When a Zn atom (bonded to 4 O; 2.86 Å from the defect) at interstitial H (charge -1; as H on metal; nearest metals Zn at 1.7 Å, Zn at 2.0 Å, Zn at 2.4 Å, Zn at 2.5 Å and Zn at 2.9 Å) in a-GaZnO (Ga:Zn = 1:5) is calculated with HSE06 on r2SCAN geometries (remark: such values missed their lab check; a learned potential made the glass; usually not the lowest form at this charge), the quadrupole coupling C_Q of ⁶⁷Zn is -24.9 MHz.
When Sc on Hf's site next to a vacancy of O in HfZrO4 (Pc) (on the O site with 2 Hf + 1 Zr neighbours at a mean 2.11 Å, net spin 1 μB at charge 0 and 0 μB at charge -1, in a metastable form at charge -1) is calculated with DD-r2SCAN (remark: such values missed their lab check), the relaxation energy (charge 0, from the geometry of charge -1) is 0.94 eV, the Huang Rhys factor (charge 0, from the geometry of charge -1) is 24, the effective phonon energy (charge 0, along the 0/-1 configuration coordinate) is 32 meV, the relaxation energy (charge -1, from the geometry of charge 0) is 0.85 eV, the Huang Rhys factor (charge -1, from the geometry of charge 0) is 22 and the effective phonon energy (charge -1, along the 0/-1 configuration coordinate) is 30 meV.
When the abstraction ScBr3(g) + SiCl3(g) → ScBr2(g) + SiBrCl3(g) is calculated with PW6B95-D3(BJ)//ωB97X-D3(BJ) (remark: the same calculation in ωB97M-V missed its lab check on transition metals' reaction enthalpies), the reaction enthalpy at 298 K is 46.0 kJ/mol.
When V_Si near the interface of SiO2 on the 4H polytype of SiC, (1-100) face (in 4H-SiC, 3.7 Å from interface 1, site coordinated by 4 C) is calculated with DFT-HSE06 (remark: one site in one model; this method missed its lab check), the isotropic C-13 hyperfine coupling of the atom with the most spin (charge state -1) is 35.9 MHz.
When a N-for-O substitution next to a N-for-O substitution in rutile stannic oxide (#136) (charge 0, spin 1, about C2h symmetry, nucleus: Sn with 6 O at 2.04 to 2.07 Å, 4.71 Å from the atom with the most spin, mean of 2 alike) is calculated with r2SCAN on HSE06 geometries (remark: the isotropic part lacks core polarization), the isotropic ¹¹⁹Sn hyperfine coupling a is 15.3 MHz and the axial ¹¹⁹Sn hyperfine coupling b (A∥ = a + 2b) is 0.33 MHz.
When an O atom (of a hydroxyl; neighbours In at 2.17 Å (which has 5 O), In at 2.33 Å (6 O), In at 2.43 Å (5 O); H at 0.995 Å; 1.0 Å from the defect) at interstitial H (charge -1; as a hydroxyl; nearest metals In at 2.5 Å, In at 2.6 Å, In at 2.8 Å, In at 2.8 Å and In at 3.0 Å) in amorphous In2O3 is calculated with HSE06 on r2SCAN geometries (remark: such values missed their lab check; a learned potential made the glass; it may ionize in a larger cell; metals trap two of the electrons, and in HSE06 such forms are almost never as stable as charge +1; includes a lasting rearrangement of the glass), the quadrupole coupling C_Q of ¹⁷O is -3.71 MHz and the field-gradient asymmetry η is 0.74.
When the band of the bend of OH bonded to Si (one mode per cell) at the reacting site after the step O-SiMe3* + GaMe3 → O-GaMe2* + SiMe4 (earlier: SiMe3(NMe2) binds at O-H and loses NMe2 as HNMe2) on SiO2(101) (α-cristobalite, 4.9 single silanols/nm²) (simulation cell of 1.6 nm²) is calculated with r2SCAN+rVV10 (remark: not checked against measurements; the product may have lower forms), the infrared intensity (per cell, field normal to the surface) is 4.1 km/mol.
We ran LAK on r2SCAN geometries on an O atom (bonded to 3 In; 2.70 Å from the defect) at an O vacancy holding one H (charge -1; as H on metal; the missing O was bonded to 4 In; nearest metals In at 1.7 Å, In at 2.3 Å, In at 2.4 Å, In at 2.7 Å and In at 3.2 Å) in a-InGaO (In:Ga = 3:1) (remark: such values missed their lab check; a learned potential made the glass; it may ionize in a larger cell; metals trap two of the electrons, and in HSE06 such forms are almost never as stable as charge +1) and found that its quadrupole coupling C_Q of ¹⁷O is 4.19 MHz.